Calculated properties

kyanite (Al2O5Si) [P-1], neutral vacancy on the oxygen sublattice (V_O) (site 5 of 10), 32-atom host supercell, chemical potentials taken from the elemental phases; r2SCAN+rVV10 (remark: doubtful: it includes the strain energy of another functional's geometry); E_f 7.62 eV
MgO4Sn3 [I4mm], neutral magnesium on the tin site (Mg_Sn) (site 2 of 2), 32-atom host supercell, chemical potentials taken from the elemental phases; r2SCAN+rVV10 (remark: doubtful: it includes the strain energy of another functional's geometry); E_f -1.97 eV
CaF2 [Fm-3m], neutral F vacancy, 48-atom cell, F-rich; PBEsol; E_f 6.63 eV
AgMgY [P31m], neutral vacancy on the yttrium sublattice (V_Y), 27-atom host supercell, chemical potentials taken from the elemental phases; PBEsol; E_f 0.49 eV
GeHfO4 [I41/a], neutral vacancy on the oxygen sublattice (V_O), 24-atom host supercell, chemical potentials taken from the elemental phases; r2SCAN; E_f 4.43 eV
tetragonal WSi2 [I4/mmm], neutral W-on-Si antisite, under -1.2% of biaxial strain in the (001) plane, 27-atom cell, W-rich; PBEsol; E_f 3.59 eV
ordered Sn0.2Si0.8C [R3m], neutral vacancy on the carbon sublattice (V_C) (site 4 of 5), 40-atom host supercell, chemical potentials taken from the elemental phases; PW91 (remark: doubtful: it includes the strain energy of another functional's geometry); E_f 2.97 eV
Al6NP5 [P31m], neutral nitrogen interstitial (N_i), 36-atom host supercell, chemical potentials taken from the elemental phases; SevenNet-0+D3(BJ) (machine-learned potential); E_f 0.30 eV
CrMoS2Se2 [P3m1], neutral selenium on the sulfur site (Se_S) (next to 3 Cr), 24-atom host supercell, chemical potentials taken from the elemental phases; rev-vdW-DF2; E_f 0.40 eV
2H-MoSe2, neutral molybdenum interstitial (Mo_i), 24-atom supercell, Se-rich conditions; LAK (remark: doubtful: it includes the strain energy of another functional's geometry); E_f 5.64 eV
MoNbSe8W2 [Pmm2], neutral vacancy on the tungsten sublattice (V_W) (site 2 of 2), 24-atom host supercell, chemical potentials taken from the elemental phases; MACE-MPA-0 (machine-learned potential) (remark: doubtful: it includes the strain energy of another functional's geometry); E_f 2.81 eV
NbSSe3W [P3m1], neutral vacancy on the selenium sublattice (V_Se) (site 2 of 3), 24-atom host supercell, chemical potentials taken from the elemental phases; rev-vdW-DF2; E_f 3.39 eV
TiRuIr2O8 [Pmmm], neutral Ru-on-Ir antisite (site 1 of 2), 24-atom cell, from the pure elements; PET-OMat-S (machine-learned potential); E_f -0.81 eV
Al8Cu3Pt [C222], neutral vacancy on the copper sublattice (V_Cu) (site 2 of 3), 36-atom host supercell, chemical potentials taken from the elemental phases; PBEsol; E_f 1.10 eV
CuLaO4Sr [I4mm], neutral vacancy on the lanthanum sublattice (V_La), 35-atom host supercell, chemical potentials taken from the elemental phases; r2SCAN+D4 (remark: doubtful: it includes the strain energy of another functional's geometry); E_f 11.05 eV
Hg6Se5Te [P3m1], neutral Hg vacancy (site 5 of 6), 36-atom cell, from the pure elements; PBE; E_f 2.00 eV